Simulation summary

Calculations on BaCoOS in Cmcm with r2SCAN yield a mean phonon frequency (Ba) of 94 cm-1, a mean phonon frequency (Co) of 196 cm-1, a mean phonon frequency (O) of 313 cm-1 and a mean phonon frequency (S) of 234 cm-1.

With r2SCAN, we obtain for brannerite-type ZnV<sub>2</sub>O<sub>6</sub> a mean phonon frequency (Zn) of 144 cm-1, a mean phonon frequency (V) of 381 cm-1 and a mean phonon frequency (O) of 446 cm-1.

Calculations on ordered BaTe<sub>0.75</sub>Se<sub>0.25</sub> in Cmmm with r2SCAN+rVV10 yield a mean phonon frequency (Ba) of 82 cm-1, a mean phonon frequency (Te) of 85 cm-1 and a mean phonon frequency (Se) of 97 cm-1.

With r2SCAN+U, we obtain for BiNiTaO<sub>6</sub> in P4<sub>2</sub>nm a mean phonon frequency (Bi) of 157 cm-1, a mean phonon frequency (Ni) of 212 cm-1, a mean phonon frequency (Ta) of 161 cm-1 and a mean phonon frequency (O) of 432 cm-1.

With r2SCAN+rVV10, we obtain for VCl<sub>5</sub> in P-1 a mean phonon frequency (V) of 253 cm-1 and a mean phonon frequency (Cl) of 185 cm-1.

Calculations on PdF<sub>4</sub> in Fdd2 with r2SCAN yield a mean phonon frequency (Pd) of 262 cm-1 and a mean phonon frequency (F) of 337 cm-1.

With r2SCAN, we obtain for InTa<sub>7</sub>O<sub>19</sub> in P-6c2 a mean phonon frequency (In) of 113 cm-1, a mean phonon frequency (Ta) of 181 cm-1 and a mean phonon frequency (O) of 456 cm-1.

With r2SCAN, we obtain for K<sub>2</sub>Ni<sub>3</sub>S<sub>4</sub> in Fddd a mean phonon frequency (K) of 100 cm-1, a mean phonon frequency (Ni) of 207 cm-1 and a mean phonon frequency (S) of 261 cm-1.

With r2SCAN, we obtain for Y3Sc2Ga3O12 in Ia-3d a mean phonon frequency (Y) of 176 cm-1, a mean phonon frequency (Sc) of 301 cm-1, a mean phonon frequency (Ga) of 255 cm-1 and a mean phonon frequency (O) of 445 cm-1.

With r2SCAN, we obtain for Ag<sub>2</sub>CuSbS<sub>4</sub> in I-42m a mean phonon frequency of 166 cm-1, a Debye temperature of the mean phonon frequency of 318 K, a widest phonon gap of 48 cm-1, a zero point energy of 30.8 meV/atom and an isochoric specific heat at 298 K of 0.351 J/(g K).

With r2SCAN, we obtain for PtS2 in Fd-3m a mean phonon frequency (Pt) of 154 cm-1 and a mean phonon frequency (S) of 297 cm-1.

Calculations on 1T-PtSe<sub>2</sub> with r2SCAN+rVV10 yield a mean phonon frequency of 166 cm-1, a Debye temperature of the mean phonon frequency of 318 K, a widest phonon gap of 0 cm-1, a zero point energy of 30.8 meV/atom and an isochoric specific heat at 298 K of 0.200 J/(g K).

Calculations on Sr<sub>3</sub>Al<sub>2</sub>As<sub>4</sub> in C2/c with r2SCAN+rVV10 yield a mean phonon frequency (Sr) of 109 cm-1, a mean phonon frequency (Al) of 281 cm-1 and a mean phonon frequency (As) of 150 cm-1.

With r2SCAN, we obtain for La5Ta2O12 in C2/m a mean phonon frequency (La) of 141 cm-1, a mean phonon frequency (Ta) of 163 cm-1 and a mean phonon frequency (O) of 383 cm-1.

With r2SCAN, we obtain for Mn<sub>3</sub>AlC in Pm-3m a mean phonon frequency (Mn) of 204 cm-1, a mean phonon frequency (Al) of 236 cm-1 and a mean phonon frequency (C) of 599 cm-1.

With r2SCAN, we obtain for GdPS in Pnma a mean phonon frequency of 209 cm-1, a Debye temperature of the mean phonon frequency of 402 K, a widest phonon gap of 50 cm-1, a zero point energy of 38.9 meV/atom and an isochoric specific heat at 298 K of 0.308 J/(g K).

With r2SCAN, we obtain for MgRh<sub>6</sub>As<sub>4</sub> in P-6m2 a mean phonon frequency (Mg) of 152 cm-1, a mean phonon frequency (Rh) of 146 cm-1 and a mean phonon frequency (As) of 194 cm-1.

Calculations on Cd<sub>2</sub>(SeO<sub>3</sub>)F<sub>2</sub> in Pnma with r2SCAN yield a mean phonon frequency (Cd) of 130 cm-1, a mean phonon frequency (Se) of 257 cm-1, a mean phonon frequency (O) of 420 cm-1 and a mean phonon frequency (F) of 254 cm-1.

With r2SCAN+rVV10, we obtain for Bi<sub>2</sub>ZnF<sub>12</sub> in P-1 a mean phonon frequency (Bi) of 151 cm-1, a mean phonon frequency (Zn) of 186 cm-1 and a mean phonon frequency (F) of 295 cm-1.

With r2SCAN, we obtain for α-MgH<sub>2</sub> in P4<sub>2</sub>/mnm a mean phonon frequency (Mg) of 245 cm-1 and a mean phonon frequency (H) of 1012 cm-1.

Calculations on Ni<sub>3</sub>Pt in I4/mmm with r2SCAN yield a mean phonon frequency (Ni) of 196 cm-1 and a mean phonon frequency (Pt) of 125 cm-1.

Calculations on Bi<sub>2</sub>O<sub>2</sub>S in Pnnm with r2SCAN yield a mean phonon frequency (Bi) of 91 cm-1, a mean phonon frequency (O) of 368 cm-1 and a mean phonon frequency (S) of 150 cm-1.

With r2SCAN, we obtain for Tm<sub>6</sub>UO<sub>12</sub> in R-3 a mean phonon frequency (Tm) of 142 cm-1, a mean phonon frequency (U) of 176 cm-1 and a mean phonon frequency (O) of 419 cm-1.

Calculations on C49-TiSi<sub>2</sub> with r2SCAN yield a mean phonon frequency (Ti) of 271 cm-1 and a mean phonon frequency (Si) of 306 cm-1.